Simulation summary

With r2SCAN, we obtain for KFePt3O8 in Cm an O 2p PDOS per atom integrated over occupied states of 4.9 and a centre of gravity of the occupied O 2p states with respect to the top of the valence band of -4.26 eV.

Calculations on BaPa₂F₁₁ in #72 with r2SCAN yield a Ba 5p PDOS per atom integrated over occupied states of 5.9, an occupied Ba 5p band center relative to the Fermi level of -12.80 eV, a Pa 6d PDOS per atom integrated over occupied states of 1.2, an occupied Pa 6d band center relative to the Fermi level of -7.10 eV, a Pa 5f PDOS per atom integrated over occupied states of 1.5 and an occupied Pa 5f band center relative to the Fermi level of -4.29 eV.

Calculations on Ba₄O₃F in #221 with r2SCAN yield a Ba 5p PDOS per atom integrated over occupied states of 5.8, an occupied Ba 5p band center relative to the Fermi level of -14.26 eV, an O 2p PDOS per atom integrated over occupied states of 5.3, an occupied O 2p band center relative to the Fermi level of -3.86 eV, a F 2p PDOS per atom integrated over occupied states of 5.6 and an occupied F 2p band center relative to the Fermi level of -8.42 eV.

With r2SCAN+rVV10, we obtain for tin dichloride difluoride in #2 a F 2p PDOS per atom integrated over occupied states of 5.6 and a centre of gravity of the occupied F 2p states with respect to the top of the valence band of -4.26 eV.

Calculations on RbTlCu₂I₄ in #23 with r2SCAN+rVV10 yield a Rb 4p PDOS per atom integrated over occupied states of 6.0, a centre of gravity of the occupied Rb 4p states with respect to the top of the valence band of -10.56 eV, a Tl 6s PDOS per atom integrated over occupied states of 2.0, a centre of gravity of the occupied Tl 6s states with respect to the top of the valence band of -4.62 eV, a Tl 6p PDOS per atom integrated over occupied states of 1.0 and a Cu 3d PDOS per atom integrated over occupied states of 9.8.

With r2SCAN, we obtain for Sr₂Ir₃Ge in #166 an Ir 5d PDOS per atom integrated over occupied states of 8.3, an occupied Ir 5d band center relative to the Fermi level of -2.22 eV, a Ge 4s PDOS per atom integrated over occupied states of 1.5, an occupied Ge 4s band center relative to the Fermi level of -9.25 eV, a Ge 4p PDOS per atom integrated over occupied states of 3.1 and an occupied Ge 4p band center relative to the Fermi level of -3.68 eV.

With r2SCAN+U, we obtain for BaFeSi4O10 in P21212 a Ba 5p PDOS per atom integrated over occupied states of 5.9, a centre of gravity of the occupied Ba 5p states with respect to the top of the valence band of -11.79 eV, a Fe 3d PDOS per atom integrated over occupied states of 6.1, a centre of gravity of the occupied Fe 3d states with respect to the top of the valence band of -3.25 eV, a Si 3p PDOS per atom integrated over occupied states of 0.9 and a centre of gravity of the occupied Si 3p states with respect to the top of the valence band of -6.54 eV.

Calculations on Nb₄CuGaC₂ in #187 with r2SCAN yield a Ga 4p PDOS per atom integrated over occupied states of 2.1, an occupied Ga 4p band center relative to the Fermi level of -2.99 eV, a C 2p PDOS per atom integrated over occupied states of 3.1 and an occupied C 2p band center relative to the Fermi level of -4.68 eV.

Calculations on NaPdF₃ in #11 with r2SCAN yield a Pd 4d PDOS per atom integrated over occupied states of 8.4, a centre of gravity of the occupied Pd 4d states with respect to the top of the valence band of -1.92 eV, a F 2p PDOS per atom integrated over occupied states of 5.6 and a centre of gravity of the occupied F 2p states with respect to the top of the valence band of -4.75 eV.

Calculations on Pr₂Zn₅Sn in #63 with r2SCAN yield a Pr 5d PDOS per atom integrated over occupied states of 2.7, an occupied Pr 5d band center relative to the Fermi level of -1.96 eV, a Zn 3d PDOS per atom integrated over occupied states of 10, an occupied Zn 3d band center relative to the Fermi level of -7.33 eV, a Sn 5s PDOS per atom integrated over occupied states of 1.5 and an occupied Sn 5s band center relative to the Fermi level of -7.54 eV.

Calculations on Ba₆Co₂₅S₂₇ in #2 with r2SCAN yield a Ba 5p PDOS per atom integrated over occupied states of 6.0, a centre of gravity of the occupied Ba 5p states with respect to the top of the valence band of -13.62 eV, a Co 3d PDOS per atom integrated over occupied states of 7.7, a centre of gravity of the occupied Co 3d states with respect to the top of the valence band of -2.49 eV, a S 3p PDOS per atom integrated over occupied states of 4.9 and a centre of gravity of the occupied S 3p states with respect to the top of the valence band of -4.56 eV.

Calculations on Cu₂Cr₃TiS₈ in #166 with r2SCAN yield a S 3p PDOS per atom integrated over occupied states of 4.7 and an occupied S 3p band center relative to the Fermi level of -3.41 eV.

With r2SCAN+U, we obtain for DyMn₂O₅ in #55 a Dy 5d PDOS per atom integrated over occupied states of 1.2, a centre of gravity of the occupied Dy 5d states with respect to the top of the valence band of -3.68 eV, a Mn 3d PDOS per atom integrated over occupied states of 4.8, a centre of gravity of the occupied Mn 3d states with respect to the top of the valence band of -3.85 eV, an O 2p PDOS per atom integrated over occupied states of 5.0 and a centre of gravity of the occupied O 2p states with respect to the top of the valence band of -3.20 eV.

With r2SCAN, we obtain for Mg₃PtN in #221 a Pt 5d PDOS per atom integrated over occupied states of 9.6, an occupied Pt 5d band center relative to the Fermi level of -2.84 eV, a N 2p PDOS per atom integrated over occupied states of 5.0 and an occupied N 2p band center relative to the Fermi level of -3.73 eV.

With r2SCAN, we obtain for FeCuSb₄ in #10 a Sb 5p PDOS per atom integrated over occupied states of 3.4 and an occupied Sb 5p band center relative to the Fermi level of -3.15 eV.

With r2SCAN, we obtain for RbAu(SeO₄)₂ in #12 an O 2p PDOS per atom integrated over occupied states of 4.8 and a centre of gravity of the occupied O 2p states with respect to the top of the valence band of -2.48 eV.